| Crystal | Symmetry | System | Method | Remark | Mean phonon-defect scattering rate from the force-constant change alone (2 THz) [ns⁻¹] | Mean phonon-defect scattering rate from the force-constant change alone (3 THz) [ns⁻¹] | Mean phonon-defect scattering rate from the force-constant change alone (4 THz) [ns⁻¹] | Mean phonon-defect scattering rate from the force-constant change alone (6 THz) [ns⁻¹] | Mean phonon-defect scattering rate from the force-constant change alone (8 THz) [ns⁻¹] | Mean phonon-defect scattering rate from the force-constant change alone (12 THz) [ns⁻¹] |
|---|---|---|---|---|---|---|---|---|---|---|
| 4H-carborundum | P6<sub>3</sub>mc, #186 | substitutional iridium on the silicon site, 4H polytype, Si(h) site, q = +1, no phonon-carrier scattering, defect concentration 1×10²⁰ cm⁻³ | PBEsol (partly with r2SCAN force constants) + T-matrix and Boltzmann transport | the same calculation in r2SCAN missed its lab check on dopants that give free carriers; the defect's scattering is probably a little low; from a small supercell, whose images affect the defect strongly; the force constants are rough | 0.062 | 0.34 | 1.3 | 18 | 110 | 57 |